Calculated properties

| Crystal | Case | Method | Remark | Result |
|---|---|---|---|---|
| B(OH)2-OSi(OH)3 + H3PO4 reaction in water (B–O cleavage, borosilicate glass cluster model) | 3 additional explicit H₂O, etchant at 1 mol L⁻¹, associative reaction path | ωB97M-V/SMD//B3LYP-D4 | this method missed its lab check | ΔEel(separated reactants → reactant complex) -57.1 kJ mol⁻¹; electronic energy of the first transition state (B-O bond formation) relative to the separated reactants -34.1 kJ mol⁻¹; electronic energy of the adduct intermediate relative to the separated reactants -38.4 kJ mol⁻¹; ΔE(TS2, B–O cleavage + H transfer) vs. separated reactants -12.1 kJ mol⁻¹; Eel(product complex) − Eel(separated reactants) -46.0 kJ mol⁻¹ |
| Hf-O bond breaking by OH⁻(aq) in HfO2 modeled as a Hf(OH)3-OHf(OH)3 cluster | 1 M etchant, +2 explicit H2O, hydrolytic cleavage | ωB97M-V/SMD//B3LYP-D4 | this method missed its lab check; includes the metal's uptake of water; the metal may hold too few waters; forms with a further bridge, which can be much lower, were left out | ΔEel(separated reactants → reactant complex) -199.3 kJ mol⁻¹; ΔE_elec(TS, Hf–O cleavage) vs. separated reactants -149.7 kJ mol⁻¹; Eel(product complex) − Eel(separated reactants) -149.4 kJ mol⁻¹ |
| HF-assisted hydrolysis of the Si–O bond in Si(CH3)(OH)2-OSiH3 (a low-k organosilicate cluster model) in aqueous solution | with 3 extra water molecules treated explicitly, 1 mol L⁻¹ etchant, direct pathway involving no adduct | ωB97M-V/SMD//B3LYP-D4 | this method missed its lab check | ΔEel(separated reactants → reactant complex) -41.8 kJ mol⁻¹; electronic energy of the transition state relative to the separated reactants (Si-O forms, Si-O breaks and 5 H transfers) 31.5 kJ/mol; Eel(product complex) − Eel(separated reactants) -27.5 kJ mol⁻¹ |
| aqueous cleavage of the Si-O bond of Si(OH)3-OH by OH⁻ | 3 additional explicit H₂O, etchant at 1 mol L⁻¹, associative reaction path | ωB97M-V/SMD//B3LYP-D4 | this method missed its lab check | ΔEel(separated reactants → reactant complex) -87.2 kJ mol⁻¹; electronic energy of the first transition state (Si-O bond formation) relative to the separated reactants -36.8 kJ mol⁻¹; electronic energy of the adduct intermediate relative to the separated reactants -73.1 kJ mol⁻¹; electronic energy ΔE of the second TS (rupture of the Si–O bond) measured from the separated reactants -39.7 kJ mol⁻¹; Eel(product complex) − Eel(separated reactants) -82.4 kJ mol⁻¹ |
| Si–H bond cleavage in the silicon cluster model SiH(SiH3)2-H by OH⁻ in aqueous solution | 3 additional explicit H₂O, etchant at 1 mol L⁻¹, associative reaction path | ωB97M-V/SMD//B3LYP-D4 | this method missed its lab check | ΔEel(separated reactants → reactant complex) -21.0 kJ mol⁻¹; electronic energy of the first transition state (Si-O bond formation) relative to the separated reactants -22.5 kJ mol⁻¹; electronic energy of the first intermediate (adduct) relative to the separated reactants -30.8 kJ mol⁻¹; electronic energy ΔE of the second TS (rupture of the Si–H bond) measured from the separated reactants 6.9 kJ mol⁻¹; electronic energy of IM2 (bond cleaved, new group attached to the centre) with respect to the isolated reactants 5.0 kJ mol⁻¹; electronic energy of the third saddle point (H transfer) relative to the separated-reactant limit 8.9 kJ mol⁻¹ |
| Si–O scission in Si(OH)3-OH by H2SO4(aq) | 1 M pre-complexed etchant, +3 explicit H2O, associative route | ωB97M-V/SMD//B3LYP-D4 | this method missed its lab check | ΔEel(separated reactants → reactant complex) -56.6 kJ mol⁻¹; relative electronic energy of TS1 (Si–O formation and 2 H transfers, separated reactants taken as zero) -11.7 kJ mol⁻¹; electronic energy of the first intermediate (adduct) relative to the separated reactants -35.4 kJ mol⁻¹; electronic energy of the adduct intermediate IM2 with respect to the separated reactants -32.9 kJ mol⁻¹; electronic energy ΔE of the second TS (rupture of the Si–O bond) measured from the separated reactants -21.3 kJ mol⁻¹; Eel(product complex) − Eel(separated reactants) -43.7 kJ mol⁻¹ |
| aqueous cleavage of the B-O bond of [B(OH)F2-OSiH3]⁻ (a cluster model of borosilicate glass) by HF with H3O⁺ | 3 further explicit waters, etchant at 1 mol/L, its parts already together, dissociative path | ωB97M-V/SMD//B3LYP-D4 | this method missed its lab check | ΔEel(separated reactants → reactant complex) -72.3 kJ mol⁻¹; electronic energy of the first transition state relative to the separated reactants (B-O breaks and 2 H transfers) -22.5 kJ/mol; electronic energy of the intermediate relative to the separated reactants (with the bond broken and nothing in its place) -21.1 kJ/mol; Eel(product complex) − Eel(separated reactants) -86.4 kJ mol⁻¹ |
| aqueous cleavage of the Ga-O bond of Ga(OH)2(H2O)-OZn(OH)(H2O)2 (a cluster model of an oxide of In, Ga, Zn or Sn, such as IGZO or ITO) by H2O2 (keeping its O-O bond) | 3 added explicit waters, c(etchant) = 1 mol/L, via initial addition of the new group to the metal | ωB97M-V/SMD//B3LYP-D4 | this method missed its lab check; includes the metal's uptake of water; the metal may hold too few waters; forms with a further bridge, which can be much lower, were left out | ΔEel(separated reactants → reactant complex) -75.1 kJ mol⁻¹; TS1 electronic energy relative to infinitely separated reactants (Ga-O bond forming, H transferring) -31.5 kJ mol⁻¹; reaction intermediate electronic energy (bond not yet cleaved, incoming non-water group coordinated to the metal, zero at infinitely separated reactants) -64.6 kJ mol⁻¹; electronic energy ΔE of the second TS (rupture of the Ga–O bond) measured from the separated reactants -14.1 kJ mol⁻¹; Eel(product complex) − Eel(separated reactants) -49.9 kJ mol⁻¹ |
| the aqueous cleavage of the Si-F bond of Si(OSiH3)3-F (a cluster model of fluorinated SiO2) by water (helped by HF) | 3 further explicit waters, etchant at 1 mol/L, associative path | ωB97M-V/SMD//B3LYP-D4 | this method missed its lab check | ΔEel(separated reactants → reactant complex) -40.3 kJ mol⁻¹; TS1 electronic energy relative to infinitely separated reactants (Si-O bond forming, H transferring) -2.0 kJ mol⁻¹; electronic energy of the adduct intermediate relative to the separated reactants -13.0 kJ mol⁻¹; electronic energy ΔE of the second TS (rupture of the Si–F bond) measured from the separated reactants 2.8 kJ mol⁻¹; Eel(product complex) − Eel(separated reactants) -13.7 kJ mol⁻¹ |
| the aqueous cleavage of the Ge-N bond of Ge(OH)3-NHGeH3 (a cluster model of germanium oxynitride) by HF2⁻ | 3 further explicit waters, etchant at 1 mol/L, associative path | ωB97M-V/SMD//B3LYP-D4 | this method missed its lab check | ΔEel(separated reactants → reactant complex) -66.3 kJ mol⁻¹; electronic energy of the first transition state (Ge-F bond formation) relative to the separated reactants -60.4 kJ mol⁻¹; electronic energy of the first intermediate (adduct) relative to the separated reactants -106.2 kJ mol⁻¹; electronic energy change from the separated reactants to the second transition state, in which a new Ge–F bond is formed -77.6 kJ mol⁻¹; electronic energy of the adduct intermediate IM2 with respect to the separated reactants -111.1 kJ mol⁻¹; electronic energy change from the separated reactants to transition state 3 (Ge-N bond dissociation) -71.3 kJ mol⁻¹ |
| aqueous cleavage of the Si-N bond of Si(SiH3)(NH2)2-NHSiH3 (a cluster model of silicon-rich nitride) by HF with H3O⁺ | 1 M pre-complexed etchant, +3 explicit H2O, associative route | ωB97M-V/SMD//B3LYP-D4 | this method missed its lab check | ΔEel(separated reactants → reactant complex) -98.8 kJ mol⁻¹; electronic energy of the first transition state (Si-F bond formation) relative to the separated reactants -103.9 kJ mol⁻¹; electronic energy of the first intermediate (adduct) relative to the separated reactants -185.1 kJ mol⁻¹; electronic energy change from the separated reactants to the second transition state, in which a new Si–O bond is formed -151.4 kJ mol⁻¹; electronic energy of the adduct intermediate IM2 with respect to the separated reactants -166.5 kJ mol⁻¹; electronic energy of the third saddle point (H transfer) relative to the separated-reactant limit -155.3 kJ mol⁻¹ |
| the aqueous cleavage of the Si-C bond of SiF3-CH3 (a cluster model of a low-k organosilicate) by acid hydrolysis with H3O⁺ | 2 further explicit waters, etchant at 1 mol/L, associative path | ωB97M-V/SMD//B3LYP-D4 | this method missed its lab check; probably too high, as the hydronium must stay beside the bond | ΔEel(separated reactants → reactant complex) -12.8 kJ mol⁻¹; electronic energy of the first transition state (Si-O bond formation) relative to the separated reactants 9.4 kJ mol⁻¹; electronic energy of the adduct intermediate relative to the separated reactants 7.6 kJ mol⁻¹; electronic energy of the second transition state relative to the separated reactants (Si-O forms, Si-C breaks and 2 H transfers) 142.0 kJ/mol; Eel(product complex) − Eel(separated reactants) -68.8 kJ mol⁻¹ |
| Al–O bond cleavage by Cl⁻ in the aluminum silicate cluster model Al(OH)2(H2O)-OSi(OH)3 in aqueous solution | 3 added explicit waters, c(etchant) = 1 mol/L, via initial addition of the new group to the metal | ωB97M-V/SMD//B3LYP-D4 | this method missed its lab check; includes the metal's uptake of water; the metal may hold too few waters; forms with a further bridge, which can be much lower, were left out | ΔEel(separated reactants → reactant complex) -92.7 kJ mol⁻¹; TS1 electronic energy relative to infinitely separated reactants (Al-Cl bond forming, H transferring) -34.7 kJ mol⁻¹; reaction intermediate electronic energy (bond not yet cleaved, incoming non-water group coordinated to the metal, zero at infinitely separated reactants) -46.3 kJ mol⁻¹; electronic energy ΔE of the second TS (rupture of the Al–O bond) measured from the separated reactants -40.4 kJ mol⁻¹; Eel(product complex) − Eel(separated reactants) -57.8 kJ mol⁻¹ |
| Si–O bond-breaking reaction of the SiO2 model cluster Si(OH)F2-OSiH3 with HF and AcOH in water | 1 M pre-complexed etchant, +3 explicit H2O, associative route | ωB97M-V/SMD//B3LYP-D4 | this method missed its lab check | ΔEel(separated reactants → reactant complex) -38.5 kJ mol⁻¹; electronic energy of the first transition state (Si-F bond formation) relative to the separated reactants -27.4 kJ mol⁻¹; electronic energy of the first intermediate (adduct) relative to the separated reactants -65.9 kJ mol⁻¹; ΔE(TS2, H transfer) relative to separated reactants -40.9 kJ mol⁻¹; electronic energy of the adduct intermediate IM2 with respect to the separated reactants -46.0 kJ mol⁻¹; Eel(product complex) − Eel(separated reactants) -52.2 kJ mol⁻¹ |
| Zr–O bond cleavage in Zr(OH)2F-OZr(OH)3 (a cluster model of ZrO2) by HF together with H3O⁺ in aqueous solution | 3 more waters included explicitly, 1 mol dm⁻³ etchant with its components already associated, metal first takes up the new ligand | ωB97M-V/SMD//B3LYP-D4 | this method missed its lab check; includes the metal's uptake of water; the metal may hold too few waters; forms with a further bridge, which can be much lower, were left out | ΔEel(separated reactants → reactant complex) -195.3 kJ mol⁻¹; electronic energy of the first transition state (Zr-F bond formation) relative to the separated reactants -181.6 kJ mol⁻¹; electronic energy of INT1 (scissile bond intact, new group other than water bound to the metal) relative to the isolated reactants -254.4 kJ mol⁻¹; TS2 electronic energy (2 × H transfer, vs. free reactants) -195.4 kJ mol⁻¹; electronic energy of the second intermediate (bond intact, new non-water ligand on the metal) relative to separated reactants -265.4 kJ mol⁻¹; ΔE‡ of TS3 for 2 H transfers, measured from the separated reactants -205.4 kJ mol⁻¹ |
| aqueous-phase Si–H bond breaking induced by OH⁻ in the Si(GeH3)F2–H cluster representing SiGe | 3 additional explicit H₂O, etchant at 1 mol L⁻¹, associative reaction path | ωB97M-V/SMD//B3LYP-D4 | this method missed its lab check | ΔEel(separated reactants → reactant complex) -21.0 kJ mol⁻¹; electronic energy of the first intermediate (adduct) relative to the separated reactants -133.3 kJ mol⁻¹; electronic energy ΔE of the second TS (rupture of the Si–H bond) measured from the separated reactants -45.0 kJ mol⁻¹; electronic energy of IM2 (bond cleaved, new group attached to the centre) with respect to the isolated reactants -41.1 kJ mol⁻¹; ΔE‡ of TS3 for 2 H transfers, measured from the separated reactants -35.3 kJ mol⁻¹; Eel(product complex) − Eel(separated reactants) -196.8 kJ mol⁻¹ |